DFT-r2SCAN predicts that the (120) surface of Y₂Pd₅Ga₅ (space group Pmmm) has a surface energy γ of 1.27 J m⁻².

DFT-r2SCAN gives the (110) surface of Ba₂CuO₃ (space group Immm) a surface energy γ of 0.56 J m⁻².

r²SCAN+U+rVV10 gives the (-112) surface of LaNi₂AsO₆ (space group P1) a surface energy γ of 1.11 J m⁻².

r²SCAN+U+rVV10 predicts that the (1-11) surface of BiNiO(AsO₄) (space group P-1) has a surface energy γ of 0.86 J m⁻².

DFT-r2SCAN gives the (110) surface of B2 HfCo (space group Pm-3m) a surface energy γ of 2.24 J m⁻².

DFT-r2SCAN predicts that the (101) surface of ZrVW (space group Imma) has a surface energy γ of 2.60 J m⁻².

DFT-r2SCAN gives the (10-10) surface of V2AlC MAX phase (space group P63/mmc) a surface energy γ of 2.31 J m⁻².

r²SCAN+D4 predicts that the (041) surface of NbTe₅ (space group Cmcm) has a surface energy γ of 0.18 J m⁻².

DFT-r2SCAN predicts that the (31-1) surface of CuNi₂O₄ (space group C2/m) has a surface energy γ of 0.71 J m⁻².

DFT-r2SCAN gives the (11-20) surface of MgScAlO4 (space group R3m) a surface energy γ of 1.42 J m⁻².

DFT-r2SCAN predicts that the (110) surface of AgBO₂ (space group Cc) (remark: may be polar) has a surface energy γ of 0.45 J m⁻².

DFT-r2SCAN predicts that the (101) surface of ordered Cu₂ZnSn₀.₁₂₅Ge₀.₈₇₅S₄ (space group P-42m) has a surface energy γ of 0.57 J m⁻².

r²SCAN+rVV10 gives the (10-11) surface of trigonal Na₄Ti₅O₁₂ (remark: perhaps lowered by a distortion) a surface energy γ of 1.07 J m⁻².

r²SCAN+rVV10 gives the (021) surface of ordered GeTe₀.₇₅S₀.₂₅ (space group P2/c) a surface energy γ of 0.35 J m⁻².

r²SCAN+rVV10 gives the (110) surface of Na₂HgSiTe₄ (space group I-42m) a surface energy γ of 0.29 J m⁻².

r²SCAN+D4 gives the (100) surface of LaZn₃As₃ (space group Pnma) a surface energy γ of 0.60 J m⁻².

r²SCAN+rVV10 predicts that the (011) surface of Sc₄SeS₂ (space group Cmcm) has a surface energy γ of 1.13 J m⁻².

r²SCAN+rVV10 gives the (010) surface of Sr2CdAs2 (space group Cmc21) a surface energy γ of 0.89 J m⁻².

DFT-r2SCAN gives the (015) surface of Ta₃Mo (space group Immm) a surface energy γ of 2.97 J m⁻².

DFT-r2SCAN gives the (20-21) surface of Hf₂Ge (space group P-62m) a surface energy γ of 2.06 J m⁻².

DFT-r2SCAN gives the (001) surface of Mn13Fe3 (space group Amm2) a surface energy γ of 1.88 J m⁻².

DFT-r2SCAN gives the (001) surface of La₂Ni (space group Pnma) (spin-unpolarized) a surface energy γ of 0.69 J m⁻².

DFT-r2SCAN predicts that the (301) surface of AcAl₁₂ (space group I4/mmm) has a surface energy γ of 1.00 J m⁻².

DFT-r2SCAN predicts that the (0001) surface of Sc₃Rh₂Hg₃ (space group P-62m) has a surface energy γ of 1.30 J m⁻².